trigonal W₅HfN₆ (P3̄1m) by PBE -> E_f -0.37 eV/atom
hexagonal Ni₆Si₂Ge (P6̄) by PBE -> computed energy band gap 0.00 eV
orthorhombic WTiO₅ (Pmn2₁) by PBEsol -> computed energy band gap 0.68 eV
tetragonal AlScN₂ (P4/mmm), +1.6% equibiaxial strain in (110) by MACE-MPA-0 (machine-learned potential) -> lowest optical phonon frequency at Γ (imaginary shown as negative) -119.9 cm^-1